Computed values

When LaMg2Pd2 in I4/mmm is calculated with DFT (r2SCAN), the colour CIELAB (L*) is 79, the colour CIELAB (a*) is 10, the colour CIELAB (b*) is 9 and the colour CIELAB (C*) is 14.

When C4HfTi5 in C2/m, #12 is calculated with DFT (r2SCAN), the interband ε2 (0.5 eV) is 55, the interband ε2 (0.75 eV) is 39, the interband ε2 (1 eV) is 31, the interband ε2 (1.25 eV) is 27, the interband ε2 (1.5 eV) is 22 and the interband ε2 (2 eV) is 14.

When Ag4PdSr in F-43m, #216 is calculated with DFT (r2SCAN), the interband ε2 (3 eV) is 6.7 and the interband ε2 (5 eV) is 4.8.

When O6SnTeZn in P-31c, #163 is calculated with DFT (r2SCAN), the mean Bader charge (Zn) is 1.46 e, the mean Bader charge (Sn) is 2.57 e, the mean Bader charge (Te) is 3.40 e and the mean Bader charge (O) is -1.24 e.

When Fe4PdTi5 in P4/mmm, #123 is calculated with DFT (r2SCAN), the electrons per atom (filled shells, Ti 3d) is 2.9, the band centre from the Fermi level (filled shells, Ti 3d) is -2.07 eV, the electrons per atom (filled shells, Fe 3d) is 6.9, the band centre from the Fermi level (filled shells, Fe 3d) is -2.06 eV, the electrons per atom (filled shells, Pd 4d) is 9.2 and the band centre from the Fermi level (filled shells, Pd 4d) is -4.00 eV.

We ran DFT (r2SCAN) on Ca2Ir4Ge3As in P-4m2 and found that its field gradient Vzz (Ca) is 0.71 ×10²¹ V/m², its field gradient's asymmetry (Ca) is 0.68, its quadrupole coupling size (Ca) is 0.702 MHz, its highest NQR line (Ca) is 0.143 MHz, its field gradient Vzz (As) is -6.35 ×10²¹ V/m² and its field gradient's asymmetry (As) is 0.00.

When O12V5 in C2, #5 is calculated with r2SCAN+U, the electron effective mass is 5.90 electron masses.

We ran DFT (r2SCAN) on Ba2PtSi3 in Fmmm, #69 and found that its mean Bader basin volume (Ba) is 27.0 Å³, its mean Bader basin volume (Pt) is 30.0 Å³ and its mean Bader basin volume (Si) is 23.1 Å³.

When KO9P3Zn in R3, #146 is calculated with r2SCAN + SOC, the valence spin splitting is 0.00 meV and the conduction spin splitting is 0.00 meV.

When C20H14ClNO2 in P-1 is calculated with hybrid DFT (HSE06), the calculated least direct gap is 2.99 eV and the calculated band gap with spin-orbit coupling is 2.99 eV.

When BaNaO4U in I4mm, #107 is calculated with r2SCAN+U, the nearest neighbours (U–O) is 2.02 Å, the nearest neighbours (Na–O) is 2.39 Å and the nearest neighbours (Ba–O) is 2.47 Å.

We ran DFT (r2SCAN) on Eu2O4Si in P21/c, #14 and found that its formation energy is -3.2 eV per atom.